First-principles data

Ni2NbSi2(001) surface [I4/mmm]
functional: PET-MAD, on a structure that it relaxed and DFT didn't
MLIP adsorption energy E_ads of H at the MLIP-relaxed geometry: -0.73 eV
MLIP adsorption energy E_ads of O at the MLIP-relaxed geometry: -0.70 eV
E_ads(H) − E_ads(O) (MLIP relaxation and energies): -0.03 eV

CuO(101) surface [P42/mmc]
functional: learned potential, on a structure that it relaxed and DFT didn't
MLIP adsorption energy E_ads of H at the MLIP-relaxed geometry: -1.35 eV
MLIP adsorption energy of OH (MLIP-relaxed structure): 0.29 eV
ΔE_H* − ΔE_OH* (ML potential, structure optimized with the same potential): -1.64 eV

WZnBa2O6(01-12) surface [R-3m]
functional: PET-MAD, on a structure that it relaxed and DFT didn't
MLIP adsorption energy E_ads of H at the MLIP-relaxed geometry: -0.74 eV